Calculated properties

- Sr2AlInSn2 in P63mc: HSE calculated bandgap 0.0 eV
- BN in F-43m, (110) surface, 9.0 Å film: HSE03 calculated bandgap 3.4 eV; vs expt.: bulk BN (cubic, F-43m): band gap 6.0 eV (uncertainty 0.5 eV, X-ray emission spectra)